First-principles data

VPtSe3Te in Pm, sheet, 1 layer | rVV10 | energy of cleavage: 0.48 J/m2
monoclinic Nb6C5 in C2/m, Ta substituting for Nb (site 1 of 2), 1 in 18 | DFT (PBEsol) | substitutional energy: -0.09 eV
rubidium calcium chloride in R3c, no. 161 | r2SCAN meta-GGA | volume: 30.4 Å^3/atom
Y6PSe3S2 in C2/m, no. 12 | DFT (PBEsol) | formation energy: -1.98 eV per atom
AgSe2NbO7 in Cmcm, no. 63, Al_Se, 1 in 8 | DD-RSH-CAM | calculated occupied-unoccupied gap: 2.764 eV | total magnetic moment per cell: 1 μB | largest local spin magnetic moment μ_spin: 0.637 μB
Co in P6/mmm, (0001) surface, 10.4 Å film | DFT (PBEsol) | average nearest-neighbor distance: 2.264 Å | separation of the film's two opposite outermost atomic planes: 9.255 Å | minimum atomic pair distance r_min: 2.253 Å
TiMnIrGe in F-43m, neutral Ti vacancy, 32-atom cell, from the pure elements | r²SCAN+rVV10 (remark: doubtful) | E_f: 2.76 eV
intermetallic MgTi5Ni6 in C2/m, no. 12, neutral V_Ti (site 1 of 3), 24-atom cell | DFT-LDA | density of states within about 0.4 eV of the Fermi energy: 0.970 states/eV per atom
ordered W0.5Mo0.5S1.75Te0.25 in Pm, no. 6, Bi_Mo (next to 5 S and 1 Te), 1 in 4 | DFT (PBEsol) (remark: doubtful: it includes the strain energy of another functional's geometry) | substitutional energy: 6.07 eV
ordered Mg0.5Zn0.5S in Pna2_1, no. 33, neutral V_S (site 2 of 2), 32-atom cell, from the pure elements | DFT (PBEsol) | E_f: 3.91 eV
ordered Na2.5Li0.5BiO4 in Cmmm, no. 65 | DFT (PBEsol) (remark: doubtful: it relaxed to a cell whose proportions differ from the given one's by over 8%) | onset of the high-absorption region (α ≥ 10/μm): 1.996 eV | R at 589 nm: 20.55 % | index of refraction at 589 nm: 2.518 | optical extinction coefficient at a wavelength of 589 nm: 0.547 | index of refraction at 193 nm: 1.675 | optical extinction coefficient at a wavelength of 193 nm: 1.183
InGaAlSb3 (indium gallium aluminum antimonide) in Amm2, no. 38 | HSE06 hybrid DFT | density of states within about 0.4 eV of the Fermi energy: 0.279 states/eV per atom
YScN2 in I41/amd, (001) surface, 11.6 Å film | r2SCAN meta-GGA | calculated Eg^dir: 0.508 eV
Ti3Ru2 in P4/mmm, (101) surface, 6.0 Å film | DFT-LDA | work function Φ: 3.50 eV
intermetallic NbIrIn in P-62m, no. 189, (10-10) facet, 20.0 Å film | PET-OMat-S (machine-learned potential) | E_surf: 1.75 J/m2
intermetallic LaAu4 in I4/mmm, no. 139, (001) facet, 9.7 Å film | r2SCAN meta-GGA | calculated energy band gap: 0.00 eV
Cs2Sb2Al2O7 in P-3m1, no. 164, (10-11) facet, 8.7 Å film | rSCAN | calculated energy band gap: 2.27 eV
Sr2CoReO6 in P21/c | DFT (PBEsol) (remark: not the ground state) | largest local spin magnetic moment μ_spin: 2.252 μB
intermetallic Zn2In3 in P4/mbm, no. 127, (100) facet, 3.6 Å film | r2SCAN meta-GGA (remark: doubtful) | density of states within about 0.2 eV of the Fermi energy: 0.659 states/eV per atom
Au5InGe (gold indium germanide) in P4/mmm, no. 123, neutral B_i, 28-atom cell, from the pure elements | HSE06 hybrid DFT (remark: doubtful: it includes the strain energy of another functional's geometry) | E_f: 2.16 eV
ordered MoSSe0.5Te0.5 in Pm, no. 6, nanosheet, 2 layers | rVV10 | energy of cleavage: 0.49 J/m2
ordered Ga0.75Al0.25Sb in Amm2, no. 38, Te_Sb (next to 4 Ga), 1 in 16 | r2SCAN meta-GGA | a: 4.390 Å | b: 8.725 Å | lattice parameter c: 12.26 Å | average nearest-neighbor distance at the 4-coordinate dopant site: 2.764 Å | ΔV/V (per-atom volumes): 1.119 %
intermetallic Y3IrAu2In3 in P-62m, no. 189 | DFT (PBEsol) | lowest zone-center optical phonon frequency (negative if imaginary): 75.35 1/cm
InGaP2 in P-4m2, Sn substituting for Ga (site 3 of 3), 1 in 8 | DFT-LDA | calculated maximum gap around the Fermi energy: 0.513 eV | calculated occupied-unoccupied gap: 0.000 eV; vs experiment: undoped Ga0.5In0.5P (alloy, F-43m): band gap = 1.85 eV (direct)